gaseous TiHF, name: fluorohydridotitanium; binary-encounter-Bethe (BEB) theory on Hartree-Fock orbitals with an ωB97M-V threshold (remark: not checked against measurements; Hartree-Fock's electronic state may differ from DFT's); total ionisation cross section σ_ion for 8 eV electrons 0.0134 Å²; total ionisation cross section σ_ion for 10 eV electrons 0.197 Å²; total ionisation cross section σ_ion for 12 eV electrons 0.490 Å²; total ionisation cross section σ_ion for 15 eV electrons 1.11 Å²; total ionisation cross section σ_ion for 20 eV electrons 2.16 Å²; total ionisation cross section σ_ion for 30 eV electrons 3.61 Å²
gaseous Nb(OH), name: hydroxoniobium; binary-encounter-Bethe (BEB) theory on Hartree-Fock orbitals with an ωB97M-V threshold (remark: not checked against measurements; Hartree-Fock's electronic state may differ from DFT's); total ionisation cross section σ_ion for 8 eV electrons 0.379 Å²; total ionisation cross section σ_ion for 10 eV electrons 1.19 Å²; total ionisation cross section σ_ion for 12 eV electrons 2.05 Å²; total ionisation cross section σ_ion for 15 eV electrons 3.21 Å²; total ionisation cross section σ_ion for 20 eV electrons 4.80 Å²; total ionisation cross section σ_ion for 30 eV electrons 6.58 Å²
gaseous Mo(dmae), name: (2-dimethylaminoethoxo)molybdenum; binary-encounter-Bethe (BEB) theory on Hartree-Fock orbitals with an ωB97M-V threshold (remark: not checked against measurements; Hartree-Fock's electronic state may differ from DFT's); total ionisation cross section σ_ion for 8 eV electrons 0.966 Å²; total ionisation cross section σ_ion for 10 eV electrons 1.69 Å²; total ionisation cross section σ_ion for 12 eV electrons 2.63 Å²; total ionisation cross section σ_ion for 15 eV electrons 4.40 Å²; total ionisation cross section σ_ion for 20 eV electrons 8.04 Å²; total ionisation cross section σ_ion for 30 eV electrons 13.6 Å²
gaseous HfH(NMe2), name: (dimethylamido)hydridohafnium; binary-encounter-Bethe (BEB) theory on Hartree-Fock orbitals with an ωB97M-V threshold (remark: not checked against measurements; Hartree-Fock's electronic state may differ from DFT's; the spin-orbit correction may lower a closed shell slightly too much); total ionisation cross section σ_ion for 8 eV electrons 0.754 Å²; total ionisation cross section σ_ion for 10 eV electrons 1.74 Å²; total ionisation cross section σ_ion for 12 eV electrons 2.86 Å²; total ionisation cross section σ_ion for 15 eV electrons 4.57 Å²; total ionisation cross section σ_ion for 20 eV electrons 7.39 Å²; total ionisation cross section σ_ion for 30 eV electrons 11.0 Å²
gaseous Ta(NEtMe), name: (ethylmethylamido)tantalum; binary-encounter-Bethe (BEB) theory on Hartree-Fock orbitals with an ωB97M-V threshold (remark: not checked against measurements; its ionization threshold is unsure; Hartree-Fock's electronic state may differ from DFT's); total ionisation cross section σ_ion for 8 eV electrons 0.508 Å²; total ionisation cross section σ_ion for 10 eV electrons 1.78 Å²; total ionisation cross section σ_ion for 12 eV electrons 3.13 Å²; total ionisation cross section σ_ion for 15 eV electrons 5.03 Å²; total ionisation cross section σ_ion for 20 eV electrons 8.45 Å²; total ionisation cross section σ_ion for 30 eV electrons 12.9 Å²
gaseous SiCl2(NMe2), name: dichloro(dimethylamido)silicon; binary-encounter-Bethe (BEB) theory on Hartree-Fock orbitals with an ωB97M-V threshold (remark: not checked against measurements); total ionisation cross section σ_ion for 8 eV electrons 0.0408 Å²; total ionisation cross section σ_ion for 10 eV electrons 0.317 Å²; total ionisation cross section σ_ion for 12 eV electrons 0.701 Å²; total ionisation cross section σ_ion for 15 eV electrons 2.07 Å²; total ionisation cross section σ_ion for 20 eV electrons 5.71 Å²; total ionisation cross section σ_ion for 30 eV electrons 11.0 Å²
gaseous TiCl2(NH3), name: amminedichlorotitanium; binary-encounter-Bethe (BEB) theory on Hartree-Fock orbitals with an ωB97M-V threshold (remark: not checked against measurements; Hartree-Fock's electronic state may differ from DFT's); total ionisation cross section σ_ion for 8 eV electrons 0.0616 Å²; total ionisation cross section σ_ion for 10 eV electrons 0.219 Å²; total ionisation cross section σ_ion for 12 eV electrons 0.564 Å²; total ionisation cross section σ_ion for 15 eV electrons 2.54 Å²; total ionisation cross section σ_ion for 20 eV electrons 5.53 Å²; total ionisation cross section σ_ion for 30 eV electrons 9.45 Å²
gaseous Rh(acac)(C2H4), name: (acetylacetonato)(ethylene)rhodium; binary-encounter-Bethe (BEB) theory on Hartree-Fock orbitals with an ωB97M-V threshold (remark: not checked against measurements; Hartree-Fock's electronic state may differ from DFT's); total ionisation cross section σ_ion for 8 eV electrons 0.177 Å²; total ionisation cross section σ_ion for 10 eV electrons 0.742 Å²; total ionisation cross section σ_ion for 12 eV electrons 1.85 Å²; total ionisation cross section σ_ion for 15 eV electrons 4.00 Å²; total ionisation cross section σ_ion for 20 eV electrons 8.89 Å²; total ionisation cross section σ_ion for 30 eV electrons 16.6 Å²
gaseous Ru(CO)3(OH2), name: aquatricarbonylruthenium; binary-encounter-Bethe (BEB) theory on Hartree-Fock orbitals with an ωB97M-V threshold (remark: not checked against measurements; Hartree-Fock's electronic state may differ from DFT's); total ionisation cross section σ_ion for 8 eV electrons 0.148 Å²; total ionisation cross section σ_ion for 10 eV electrons 0.888 Å²; total ionisation cross section σ_ion for 12 eV electrons 1.82 Å²; total ionisation cross section σ_ion for 15 eV electrons 3.09 Å²; total ionisation cross section σ_ion for 20 eV electrons 5.54 Å²; total ionisation cross section σ_ion for 30 eV electrons 10.3 Å²
gaseous Si(NMe2)3, name: tris(dimethylamido)silicon; binary-encounter-Bethe (BEB) theory on Hartree-Fock orbitals with an ωB97M-V threshold (remark: not checked against measurements); total ionisation cross section σ_ion for 8 eV electrons 0.427 Å²; total ionisation cross section σ_ion for 10 eV electrons 0.955 Å²; total ionisation cross section σ_ion for 12 eV electrons 1.99 Å²; total ionisation cross section σ_ion for 15 eV electrons 3.94 Å²; total ionisation cross section σ_ion for 20 eV electrons 9.28 Å²; total ionisation cross section σ_ion for 30 eV electrons 17.6 Å²
gaseous SiF2(NEt2), name: (diethylamido)difluorosilicon; binary-encounter-Bethe (BEB) theory on Hartree-Fock orbitals with an ωB97M-V threshold (remark: not checked against measurements); total ionisation cross section σ_ion for 8 eV electrons 0.000847 Å²; total ionisation cross section σ_ion for 10 eV electrons 0.210 Å²; total ionisation cross section σ_ion for 12 eV electrons 0.539 Å²; total ionisation cross section σ_ion for 15 eV electrons 1.40 Å²; total ionisation cross section σ_ion for 20 eV electrons 4.29 Å²; total ionisation cross section σ_ion for 30 eV electrons 9.61 Å²
gaseous SiMe2(NHMe), name: dimethyl(methylamido)silicon; binary-encounter-Bethe (BEB) theory on Hartree-Fock orbitals with an ωB97M-V threshold (remark: not checked against measurements); total ionisation cross section σ_ion for 8 eV electrons 0.341 Å²; total ionisation cross section σ_ion for 10 eV electrons 0.757 Å²; total ionisation cross section σ_ion for 12 eV electrons 1.27 Å²; total ionisation cross section σ_ion for 15 eV electrons 2.46 Å²; total ionisation cross section σ_ion for 20 eV electrons 5.68 Å²; total ionisation cross section σ_ion for 30 eV electrons 10.3 Å²
gaseous Co(OMe), name: methoxocobalt; binary-encounter-Bethe (BEB) theory on Hartree-Fock orbitals with an ωB97M-V threshold (remark: not checked against measurements; its ionization threshold is unsure; Hartree-Fock's electronic state may differ from DFT's; a ground state's spin is unsure; spin-contaminated); total ionisation cross section σ_ion for 8 eV electrons 0.0392 Å²; total ionisation cross section σ_ion for 10 eV electrons 0.429 Å²; total ionisation cross section σ_ion for 12 eV electrons 0.894 Å²; total ionisation cross section σ_ion for 15 eV electrons 1.71 Å²; total ionisation cross section σ_ion for 20 eV electrons 3.14 Å²; total ionisation cross section σ_ion for 30 eV electrons 5.25 Å²
gaseous FeCp, name: (cyclopentadienyl)iron; binary-encounter-Bethe (BEB) theory on Hartree-Fock orbitals with an ωB97M-V threshold (remark: not checked against measurements; Hartree-Fock's electronic state may differ from DFT's; a ground state's spin is unsure); total ionisation cross section σ_ion for 8 eV electrons 0.405 Å²; total ionisation cross section σ_ion for 10 eV electrons 1.32 Å²; total ionisation cross section σ_ion for 12 eV electrons 2.45 Å²; total ionisation cross section σ_ion for 15 eV electrons 3.86 Å²; total ionisation cross section σ_ion for 20 eV electrons 6.59 Å²; total ionisation cross section σ_ion for 30 eV electrons 10.5 Å²
gaseous Ca(OH), name: hydroxocalcium; binary-encounter-Bethe (BEB) theory on Hartree-Fock orbitals with an ωB97M-V threshold (remark: not checked against measurements); total ionisation cross section σ_ion for 8 eV electrons 1.97 Å²; total ionisation cross section σ_ion for 10 eV electrons 2.98 Å²; total ionisation cross section σ_ion for 12 eV electrons 3.69 Å²; total ionisation cross section σ_ion for 15 eV electrons 4.63 Å²; total ionisation cross section σ_ion for 20 eV electrons 5.65 Å²; total ionisation cross section σ_ion for 30 eV electrons 6.50 Å²
gaseous TaMe3, name: trimethyltantalum; binary-encounter-Bethe (BEB) theory on Hartree-Fock orbitals with an ωB97M-V threshold (remark: not checked against measurements; Hartree-Fock's electronic state may differ from DFT's; a ground state's spin is unsure; spin-contaminated); total ionisation cross section σ_ion for 8 eV electrons 0.596 Å²; total ionisation cross section σ_ion for 10 eV electrons 1.31 Å²; total ionisation cross section σ_ion for 12 eV electrons 2.16 Å²; total ionisation cross section σ_ion for 15 eV electrons 3.81 Å²; total ionisation cross section σ_ion for 20 eV electrons 7.42 Å²; total ionisation cross section σ_ion for 30 eV electrons 11.9 Å²